formula & system & method & remark & result \\
\hline
non-crystalline Si3N4 with 4.3 surface NH2 and 4.3 surface NH per square nanometer & reaction [CO2]H* + RuO4 → [CO2]ORuO2(OH)* at a full inhibitor layer of HCOOH (bound by HCOOH + NH2* → CHO2* + NH3; 4.3 per nm²), less one molecule per cell,, 1.16 nm² supercell & r2SCAN+rVV10 & one patch of a glass that a learned potential made; the slab has a lower form & Bader charge of the reacting C atom at the transition state 1.71 e; Bader charge of the reacting H atom at the transition state 0.36 e \\
InGaZnO4 in the amorphous state & In atom (bonded to 5 O; 3.15 Å from the defect) at an O vacancy holding one H (charge +1; as H on metal; the missing O was bonded to 1 In, 1 Ga and 2 Zn; nearest metals Ga at 1.9 Å, Zn at 2.3 Å, Zn at 2.4 Å, In at 2.5 Å and Zn at 3.2 Å) & DFT (r2SCAN) & not checked against measurements; a learned potential made the glass; without the cell's charged background, about 0.2 eV higher per unit of positive charge; with the core hole its sign may differ & initial-state In 1s binding-energy shift (relative to its element's mean in the defect-free film) -0.04 eV; initial-state In 1s binding-energy shift (relative to the same atom without the defect) -0.01 eV \\
Y-doped wurtzite AlN with Y on 33.3% of cation sites & (0001) film, equibiaxial strain -1%, one SQS realization (Al32Y16N48), single polarization domain & DFT (LDA) & not checked against measurements & elastic constant C11 258 GPa; elastic constant C12 142 GPa; elastic constant C13 132 GPa; elastic constant C33 230 GPa; elastic constant C44 67 GPa \\
reaction Mo(CH2CHCH2)Cp(CO)2(g) + 16/3 O3(g) → Mo(s) + 8 CO2(g) + 2 CO(g) + 5 H2(g) & - & optB88-vdW//rev-vdW-DF2 & this method missed its lab check, putting depositions too far uphill & electronic reaction energy -37.41 eV; reaction free energy with each gas at 1 bar (200 °C) -43.47 eV; reaction free energy with each gas at 1 bar (300 °C) -44.59 eV; reaction free energy with each gas at 1 bar (400 °C) -45.70 eV \\
the gas-phase insertion VCl4 + SiH2 → V(SiH2Cl)Cl3 & - & CCSD(T)//ωB97X-D3(BJ) & the same calculation in ωB97M-V missed its lab check on transition metals' reaction enthalpies & reaction enthalpy at 298 K -210.8 kJ/mol \\
bare Co(0001) & reacted NF3 (split into N (on Co) and 3 × F (on Co)), coverage 1.19 per nm² & r2SCAN on r2SCAN+rVV10 geometries & other products may be lower & work function with the adsorbate 5.52 eV \\
pre-reaction complex of the gas-phase silylation MoBr4 + SiH4 → Mo(SiH3)Br3 + HBr & triplet spin state & PW6B95-D3(BJ)//ωB97X-D3(BJ) & not checked against measurements & enthalpy at 298 K relative to the separated reactants -8.3 kJ/mol \\
Mo_2 supported on Si(100)(2×1)-Cl, two Cl per dimer (one on each dimer atom) & energetically lowest form found, including reactive binding to the surface & HSE06+D3(BJ)//r2SCAN+rVV10 & the same calculation in r2SCAN+rVV10 missed its lab check; may include a change of the surface itself; it reacts with the surface, and a lower structure may well be missing & binding energy per atom against free atoms (positive if bound) 3.81 eV \\
MoH2 adsorbed on Mo/N-terminated β-Mo2N(001) & - & rev-vdW-DF2 & - & net Bader charge on the adsorbate -0.48 e; work function change on adsorption (one adsorbate per 1.08 nm²) -0.10 eV; highest harmonic wavenumber of the adsorbate 1355 cm-1 \\
nickel disilicide & type A step (close-packed edge, {100}-type riser) between (111) terraces, C1 (fluorite), unreconstructed, vicinal plane: (335), terrace: 12.1 Å wide with a complete Si-Ni-Si top layer, step: one layer high and stoichiometric, edge: most stable in PBEsol at the centre of the chemical potential window, lowest coordination number: 5 (Si), site: Si with coordination number 8 within 2.80 Å & DFT-PBEsol & - & outward displacement from the bulk site (normal to the vicinal surface) 0.17 Å; mean change in its bond lengths from the bulk 1.4 % \\
TiN(111) with a mixed O/OH termination (O:OH = 2:1) filling all sites of the next N layer & F atom (bonded to B; accepting an H bond from O; one of 3 alike) of intact adsorbed BF3, coverage 1.08 × 10¹⁴ cm⁻² & PBEsol ΔSCF on r2SCAN+rVV10 geometries & not checked against measurements; an idealized termination & core-level F 1s binding-energy shift (relative to F bonded to B in gaseous BF3, after adding the adsorbate-free surface's work function) -5.07 eV \\
amorphous In-Zn-O with In:Zn = 1:3 & Zn atom (bonded to 4 O; 3.64 Å from the defect) at an O vacancy holding one H (charge -1; as H on metal; the missing O was bonded to 1 In and 3 Zn; nearest metals Zn at 2.0 Å, Zn at 2.1 Å, Zn at 2.4 Å, In at 2.5 Å and Zn at 3.1 Å) & LAK on r2SCAN geometries & such values missed their lab check; a learned potential made the glass; it may ionize in a larger cell; metals trap two of the electrons, and in HSE06 such forms are almost never as stable as charge +1; includes a lasting rearrangement of the glass & quadrupole coupling C_Q of ⁶⁷Zn -20.8 MHz \\
gas-phase ion-pair dissociation e⁻ + SiHFCl2 → SiHCl2⁺ + F⁻ + e⁻ & - & ωB97M-V//ωB97X-D3(BJ) & not checked against measurements & thermochemical threshold energy at 0 K 11.01 eV \\
fluorinated monoclinic HfO2(-111), with 18.3 F per nm² & ligand transfer F* + TiCl4 → Cl* + TiFCl3, which hands Cl to a top Hf atom (originally bonded to 5 F and 3 O), 1.31 nm² cell & RPBE//r2SCAN+rVV10 & r2SCAN+rVV10 missed its lab check on barriers; a higher saddle may lie on the way; the ligand ends on another atom; the saddle may be that of another motion; the starting site has a lower form; the surface is metastable, as it has a lower form & overall barrier (largest rise from any state to a later one, desorption included) 1.59 eV \\
OH-terminated amorphous Al2O3 (7.2 OH nm⁻²) & Si3H8 adsorbed, 1.11 nm² supercell, gas pressure 10 Pa & transition-state theory on rev-vdW-DF2//r2SCAN+rVV10 & not checked against measurements; includes a surface proton's move; one patch of a glass that a learned potential made; the slab has a lower form & log10 of the equilibrium fractional coverage by the intact molecule, ignoring reactions (250 °C) -7.0 \\
5-atom W nucleus on an Al(111) substrate & lowest in energy among the heaped or upright isomers & r2SCAN+rVV10 & - & shortest W-W distance within the cluster 2.39 Å; shortest distance to a surface Al atom 2.55 Å; net Hirshfeld spin moment on the cluster 0.0 μB; adhesion energy against the free cluster frozen in this shape (positive if bound) 11.31 eV \\